Calculated properties

* ScHgKS3 [#11]: r2SCAN+rVV10 frequency of the lowest Γ-point optical mode 40 1/cm, frequency of the highest optical mode at the Γ point (LO–TO splitting included) 410 1/cm
* potassium orthomolybdate [#12]: r2SCAN+rVV10 frequency of the lowest Γ-point optical mode 50 1/cm, frequency of the highest optical mode at the Γ point (LO–TO splitting included) 918 1/cm